| formula | symmetry | method | remark | result |
|---|---|---|---|---|
| Cd2AgAlTe4 | I-42m | DFT-r2SCAN | - | hole mass (harmonic mean over directions) 0.328 m_e; shear modulus (Hill average) 15.64 GPa; Young's modulus (Hill average) 41.90 GPa; elastic constant C11 57.12 GPa; elastic constant C12 36.36 GPa |
| LiZn2ScSe4 | I-42m | optB88-vdW | - | hole mass (harmonic mean over directions) 1.075 m_e |
| Al3TaO7 | C2221 | DFT-r2SCAN | doubtful | hole mass (harmonic mean over directions) 1.999 m_e |
| KCdPO4 | I-4 | DFT-PBEsol | doubtful | hole mass (harmonic mean over directions) 6.098 m_e |
| BaPbCdO2Br2 | Cm | r2SCAN+rVV10 | - | hole mass (harmonic mean over directions) 2.190 m_e |
| CuHg2GaTe2SeS | P1 | HISS+SOC | - | hole mass (harmonic mean over directions) 0.191 m_e; energy of mixing from CuHg2GaTe3S and CuHg2GaSe3S in the Cm structure 3.202 meV/atom |
| ordered In0.2Ga0.8N | I-4m2 | DFT-PBEsol | doubtful | hole mass (harmonic mean over directions) 0.286 m_e |
| Ba3La4S9 | R3 | r2SCAN+D3(BJ)-ATM | doubtful | hole mass (harmonic mean over directions) 1.199 m_e |
| KAsF4 | C2 | r2SCAN+D3(BJ)-ATM | doubtful | hole mass (harmonic mean over directions) 6.388 m_e |
| Sn3S4Se2 | C2/m | rVV10 | doubtful | hole mass (harmonic mean over directions) 0.609 m_e |
| SbAlF6 | R-3 | DFT-HSE06 | doubtful | hole mass (harmonic mean over directions) 3.473 m_e |
| Zn2ScIn3O8 | R-3m | SG4 | - | hole mass (harmonic mean over directions) 1.264 m_e |
| TeAsI | P63mc | DFT (LDA) | - | hole mass (harmonic mean over directions) 0.555 m_e; shear modulus (Hill average) 17.75 GPa; Young's modulus (Hill average) 44.41 GPa; elastic constant C11 68.45 GPa; elastic constant C12 22.70 GPa |
| AuCrSe2 | R3m | r2SCAN+rVV10 | doubtful: the gap is so narrow that the bands may be inverted | hole mass (harmonic mean over directions) 0.342 m_e |
| GaSbTa2O8 | P2 | DFT-r2SCAN | - | hole mass (harmonic mean over directions) 1.075 m_e; highest zone-centre vibration of the computed cell 846.4 cm⁻¹ |
| Ba4Si2SeS7 | P1 | DFT-r2SCAN | - | hole mass (harmonic mean over directions) 0.807 m_e; highest zone-centre vibration of the computed cell 534.0 cm⁻¹; energy of mixing from Ba2SiSe4 and Ba2SiS4 in the P21/m structure 7.469 meV/atom |
| PbZrP2O8 | P-3m1 | DFT (LDA) | doubtful | hole mass (harmonic mean over directions) 3.954 m_e |
| BaCaSn3O8 | Cm | r2SCAN+rVV10 | - | hole mass (harmonic mean over directions) 2.561 m_e |
| MgCdHgZnS4 | Pm | DFT-PBEsol | - | hole mass (harmonic mean over directions) 0.334 m_e; shear modulus (Hill average) 19.99 GPa; Young's modulus (Hill average) 54.28 GPa; Poisson's ratio (Hill average) 0.358; longitudinal speed of sound in a polycrystal 4.323 km/s |
| Cs3Li2I5 | Imm2 | DFT-r2SCAN | - | hole mass (harmonic mean over directions) 1.011 m_e |
| InSiS3 | P-31m | DFT (LDA) | - | hole mass (harmonic mean over directions) 1.306 m_e; shear modulus (Hill average) 19.61 GPa; Young's modulus (Hill average) 49.82 GPa; elastic constant C11 126.7 GPa; elastic constant C12 39.32 GPa |
| CsK2OCl | P4/mbm | DFT (LDA) | - | hole mass (harmonic mean over directions) 0.753 m_e |
| CsIrTe2 | P-3m1 | DFT-r2SCAN | doubtful: two programs disagree under PBEsol | hole mass (harmonic mean over directions) 1.202 m_e |
| Cd2HgAsI3 | Pm | DFT-r2SCAN | - | hole mass (harmonic mean over directions) 0.672 m_e |